Simulation summary

Zr2N2O (space group I4/mmm) by HISS => calculated energy band gap 3.34 eV
WMn2Si(110) surface (space group Fm-3m), slab thickness = 8.1 Å by r²SCAN => calculated energy band gap 0.00 eV
Mg4Pd2GaAl(11-20) surface (space group P-6m2), slab thickness = 6.6 Å by BEEF-vdW => calculated energy band gap 0.00 eV
Ti3AlO (space group Cmcm) by HSEsol => calculated energy band gap 0.00 eV
Mg8In6AlCd (space group I4/mmm) by GGA-PBEsol => calculated energy band gap 0.00 eV
TaRhP(010) surface (space group Pnma), slab thickness = 5.6 Å by r²SCAN+SOC => calculated energy band gap 0.00 eV [expt.: bulk TaRhP (C37 (Co2Si type), Pnma): band gap 0 eV (a metal, no gap)]
NiCu2(0001) surface (space group P-3m1), slab thickness = 6.1 Å by r²SCAN+rVV10 => calculated energy band gap 0.00 eV
SnGe8C (space group R3m) by SOGGA => calculated energy band gap 0.00 eV
HfTiCu (space group P4/nmm), (110) surface, 4.3 Å film by HISS => calculated energy band gap 0.00 eV
Au3Ag2In(11-20) surface (space group P-6m2), slab thickness = 7.4 Å by HSE06 => calculated energy band gap 0.00 eV
IrGaGe2 (space group Cmcm), (110) surface, 7.1 Å film by HSEsol => calculated energy band gap 0.00 eV
CrSeBr (space group Pmmn), sheet, 2 layers by rVV10 => calculated energy band gap 0.16 eV
Ac4Se2TeSH4 (space group C2/m) by r²SCAN => calculated energy band gap 2.73 eV
In2Ga3PSb4(11-20) surface (space group R3m), slab thickness = 4.3 Å by GGA-PBEsol => calculated energy band gap 1.17 eV
C3NH5Br (space group P-1) by HSE06+D3 => calculated energy band gap 4.88 eV
Au2Cu3 (space group I4/mmm), (101) surface, 9.0 Å film by rMS-RPBEl => calculated energy band gap 0.00 eV
Pd5NiGeSi2(010) surface (space group Amm2), slab thickness = 11.3 Å by HSE06 => calculated energy band gap 0.00 eV
Cu2HgGeS3Se (space group Cm) by HSE12s => calculated energy band gap 1.16 eV
LiCo2IO6 (space group R3) by TASK => calculated energy band gap 0.69 eV
IrNiO4, (001) surface slab, slab thickness of about 10 Å, surface indexed in the ordered cell by GGA-PBEsol => calculated energy band gap 0.00 eV
MgHgTe2 (space group Pmn21) by HSE06 => calculated energy band gap 1.32 eV
La3ScAs4Te4 (space group Pm) by HSE06 => calculated energy band gap 0.37 eV
Ti4Co4Cu4Ga2AlIn (space group I-42m) by LDA => calculated energy band gap 0.00 eV
Nb4CoAs (space group P4/mcc), (101) surface, 3.9 Å film by r²SCAN => calculated energy band gap 0.00 eV
Pt2Al(100) surface (space group Pnma), slab thickness = 10.8 Å by HSE06 => calculated energy band gap 0.00 eV
W2Pt4Ni3 (space group C2/m) by rMS-RPBEl => calculated energy band gap 0.00 eV
Hf4Fe(100) surface (space group I4/m), slab thickness = 3.8 Å by HSE06 => calculated energy band gap 0.00 eV
AlCu(010) surface (space group P21/m), slab thickness = 10.0 Å by GGA-PBEsol => calculated energy band gap 0.00 eV [expt.: bulk AlCu (body-centered orthorhombic): band gap 0 eV (metallic, no gap)]
Ni2Cu(001) surface (space group C2/c), slab thickness = 10.1 Å by HSE06 => calculated energy band gap 0.00 eV
Sn4Ge4Se7S (space group P1) by optB88-vdW => calculated energy band gap 0.94 eV
CuNi3O4 (space group Fmmm) by HSE06 => calculated energy band gap 0.00 eV
V4Rh5, (100) film, about 8 Å thick ({110} on the underlying cubic axes), with Ir for the outermost Rh by rev-vdW-DF2 => calculated energy band gap 0.00 eV